Simulation summary

[r2SCAN0] Ba3Dy2P4S16 (No. 60): formation energy per atom = -1.46 eV atom⁻¹